First-principles data

| compound | system | method | remark | result |
|---|---|---|---|---|
| amorphous InGaO_x (In/Ga = 1/1) | hydroxyl's O at interstitial H (charge +1) | HSE06 on r²SCAN geometries | such values missed their lab check; a learned potential made the glass; some sites include a lasting rearrangement of the glass | average absolute ¹⁷O quadrupole coupling constant C_Q for 32 sites 5.57 MHz; lowest absolute value of C_Q(¹⁷O) across 32 sites 1.94 MHz; maximum absolute nuclear quadrupole coupling constant C_Q of oxygen-17 among 32 sites 6.96 MHz; ¹⁷O C_Q magnitude std. dev. (1σ, 32 sites) 1.18 MHz; average absolute quadrupolar coupling constant C_Q of O-17, 5 sites bonded to 2 In 5.89 MHz; site-averaged magnitude of C_Q for ¹⁷O coordinated to 2 In and 1 Ga (9 sites) 5.04 MHz |
| reaction Al(CH3)2(Cp)* → Al(CH3)2* + (Cp)* on Al-terminated D023-ZrAl3(110) | - | rev-vdW-DF2 | this method missed its lab check; the barrier may be far too high, as the path may not begin at the reactant's lowest pose | activation energy from the adsorbed reactant 0.41 eV; apparent activation energy relative to the gas-phase reactant -1.03 eV |